DFT results

## Cu3PS4 (copper thiophosphate) (Pmn2_1, orthorhombic), vanadium dopant on a Cu site, 2a site at (0, 0.15, 0)
r2SCAN with HSE06 band edges results
luminescence band width at 300 K for capture of a hole by the defect with charge 0: 0.37 eV

## AgGa2AsSe2 (I-4m2, tetragonal), antisite Ga on the Ag sublattice (Ga(Ag))
r2SCAN+rVV10 with HSE06 band edges results
N_unpaired (q = +2): 0.00
N_unpaired (q = +1): 1
N_unpaired (q = 0): 0.00